Calculated properties

Within r2SCAN+rVV10, the reaction H(surface) + HF(g) → F(surface) + H2(g) on Si0.5Ge0.5(100)-(2×1) with one H on each dimer atom, after exchanging 0.8 H per nm² for F (A = 1.23 nm² per surface cell) (remark: this method missed its lab check on metals; one random arrangement of the alloy) is found to have a mean reaction energy (from zero up to this coverage) of -1.03 eV.
Within LAK on r2SCAN geometries, an O atom (bonded to 1 In, 1 Ga and 1 Zn at 1.83 to 2.04 Å) in glassy InGaZnO4 (defect-free, melt-quenched sample 3) (remark: such values missed their lab check; a learned potential made the glass) is found to have a quadrupole coupling C_Q of ¹⁷O of 4.28 MHz.
An F atom (bonded to C) of intact adsorbed CF on Ir(111) (clean surface) (adsorption density 0.98 nm⁻²) was studied in RPBE ΔSCF on r2SCAN+rVV10 geometries (remark: not checked against measurements), where its core-level F 1s binding-energy shift (relative to F bonded to H in gaseous HF, after adding the adsorbate-free surface's work function) equals -3.24 eV.
PH2 adsorbed on RhAl(110) exposing both Al and Rh atoms was studied in RPBE//rev-vdW-DF2 (remark: the same calculation in rev-vdW-DF2 missed its lab check), where its formation energy (against PH3(g) and H2(g)) equals -1.22 eV.